DFT results

A substitutional Al impurity at the Si site in Cu$_{4}$Zr$_{3}$Si$_{2}$ (P31m, No. 157) (1/6 substitution) was studied in SevenNet-0 (machine-learned potential), where its substitution energy equals 1.22 eV.
Within PBE+D3, a substitutional Sn impurity at the Bi site in a sheet of BiSbTe$_{3}$ (1/4 substitution) (remark: doubtful: it includes the strain energy of another functional's geometry) is found to have a substitution energy of 0.22 eV.
Within DFT (PBEsol), Al substituting for Ga in wurtzite GaN (P63mc) (1 in 24) is found to have a substitution energy of -1.74 eV.
Within AM05, a substitutional As impurity at the Si site (site 1 of 7) in GeSi$_{7}$ (Pm, No. 6) (1/28 substitution) (remark: doubtful: it includes the strain energy of another functional's geometry) is found to have a substitution energy of 0.44 eV.
Within SCAN, a substitutional Bi impurity at the Sn site in SnMg$_{2}$Se$_{3}$ (Immm, No. 71) (1/5 substitution) (remark: doubtful: it includes the strain energy of another functional's geometry) is found to have a substitution energy of 1.44 eV.
Within DFT (LDA), a substitutional P impurity at the C site in Al$_{2}$CS (R3m, No. 160) (1/7 substitution) (remark: doubtful: it includes the strain energy of another functional's geometry) is found to have a substitution energy of -1.02 eV.
A substitutional Mo impurity at the W site in chi-Co$_{3}$W (1/6 substitution) was studied in AM05 (remark: doubtful: it includes the strain energy of another functional's geometry), where its substitution energy equals 0.11 eV.
Within PET-OMat-S (machine-learned potential), a substitutional P impurity at the Te site in cinnabar CdTe (1/12 substitution) is found to have a substitution energy of 1.12 eV.
A substitutional P impurity at the Te site in rock-salt SnTe (1/16 substitution) was studied in DFT (LDA) (remark: doubtful: it includes the strain energy of another functional's geometry), where its substitution energy equals 0.93 eV.
A substitutional B impurity at the C site in Zr$_{2}$CS MAX phase (1/8 substitution) was studied in DFT (PBEsol), where its substitution energy equals 0.62 eV.
Within DFT (LDA), a substitutional In impurity at the Al site in AlMoSi (P3$_{2}$12, No. 153) (1/9 substitution) (remark: doubtful: it includes the strain energy of another functional's geometry) is found to have a substitution energy of 1.77 eV.
Within PET-OMat-S (machine-learned potential), a substitutional In impurity at the Zn site in ZnAg$_{2}$ (I4/mmm, No. 139) (1/9 substitution) is found to have a substitution energy of 0.25 eV.
Within MACE-MPA-0 (machine-learned potential), a substitutional vanadium impurity at the W site in WSBr (F-43m, No. 216) (1/8 substitution) is found to have a substitution energy of -1.51 eV.
Within DFT (PBEsol), S substituting for N (3-fold site) in GaB2N3 (Imm2) (1 in 15) is found to have a substitution energy of 4.42 eV.
Within PET-OMat-S (machine-learned potential), Ca substituting for Ba in Ba2HfZrO6 (P4/mmm) (1 in 6) is found to have a substitution energy of 0.56 eV.
A substitutional Al impurity at the Ge site in SnGeO$_{4}$ (Pc, No. 7) (1/4 substitution) was studied in DFT (r2SCAN) (remark: doubtful), where its substitution energy equals -0.82 eV.
Within PBE+D3(BJ), a substitutional Sb impurity at the Te site in skippenite (Bi$_{2}$Se$_{2}$Te) (1/7 substitution) is found to have a substitution energy of 1.26 eV.
A substitutional Al impurity at the Si site (site 2 of 2) in GeSi$_{3}$O$_{8}$ (Cmmm, No. 65) (1/6 substitution) was studied in DFT (PBE), where its substitution energy equals 0.69 eV.
C substituting for O in CsOs2O6 (I41/amd) (1 in 24) was studied in DFT (PBE) (remark: doubtful: it includes the strain energy of another functional's geometry), where its substitution energy equals 3.72 eV.
A substitutional In impurity at the Mo site (site 1 of 2) in δ3-MoN (1/16 substitution) was studied in PET-OMat-S (machine-learned potential), where its substitution energy equals 3.82 eV.
A substitutional In impurity at the Al site (site 1 of 2) in AlGa$_{3}$Sb$_{4}$ (Pm, No. 6) (1/4 substitution) was studied in PBE+D3(BJ) (remark: doubtful: it includes the strain energy of another functional's geometry), where its substitution energy equals 0.15 eV.
A substitutional Se impurity at the S site in Al$_{2}$CdS$_{4}$ (I4$_{1}$/amd, No. 141) (1/16 substitution) was studied in MACE-MPA-0 (machine-learned potential), where its substitution energy equals 0.41 eV.
Within SevenNet-l3i5 (machine-learned potential), a substitutional Zr impurity at the Ti site in D022 Al$_{3}$Ti (1/9 substitution) is found to have a substitution energy of -0.14 eV.
W substituting for Zr in AlZr (P-6m2) (1 in 18) was studied in r2SCAN+rVV10 (remark: doubtful: it includes the strain energy of another functional's geometry), where its substitution energy equals 0.64 eV.
Al substituting for Si in HfSiC2 (R3m) (1 in 7) was studied in DFT (PBEsol), where its substitution energy equals 0.84 eV.
Within SevenNet-0+D3(BJ) (machine-learned potential), a substitutional Te impurity at the Sb site in Ga$_{2}$AsSb (P3m1, No. 156) (1/9 substitution) is found to have a substitution energy of -0.32 eV.
A substitutional Sn impurity at the In site in Al$_{2}$InP$_{3}$ (P3m1, No. 156) (-2.4% (0001) biaxial strain ({111} of the parent cubic lattice), 1 out of 4 replaced) was studied in revTPSS (remark: doubtful: it includes the strain energy of another functional's geometry), where its substitution energy equals 0.89 eV.
Within PW91, a substitutional Ge impurity at the Al site in AlGa$_{3}$As$_{3}$Sb (Pm, No. 6) (1/4 substitution) (remark: doubtful: it includes the strain energy of another functional's geometry) is found to have a substitution energy of 1.17 eV.
A substitutional S impurity at the N site (site 1 of 2) in beta-Si$_{3}$N$_{4}$ (1/24 substitution) was studied in SevenNet-l3i5 (machine-learned potential), where its substitution energy equals 3.05 eV.
Within DFT (PBEsol), a substitutional Se impurity at the N site (site 1 of 3) in Ti$_{6}$CN$_{5}$ (P-1, No. 2) (1/10 substitution) is found to have a substitution energy of 4.81 eV.
A substitutional Ge impurity at the P site (site 3 of 3) in Nb$_{3}$TaAsP$_{3}$ (Cm, No. 8) (1/9 substitution) was studied in DFT (r2SCAN), where its substitution energy equals 1.91 eV.
Within PET-OMat-S (machine-learned potential), a substitutional Sb impurity at the Sn site in GeSiCSn (P3m1, No. 156) (1/9 substitution) is found to have a substitution energy of 1.05 eV.